Simulation summary

O3≡Ge• dangling bond near the GeO2/Ge(001) interface, 3.7 Å into the amorphous GeO2 from interface 2, total charge 0, reaction: Ge• + H2O → Ge-OH + H by HSE06 (remark: one path at one site in one model; the released atom ends up bonded, not free; not checked against measurements) → energy of the transition state relative to the neutral dangling bond alone and H2O in the gas 1.59 eV, energy of the final state relative to the neutral dangling bond alone and H2O in the gas -0.02 eV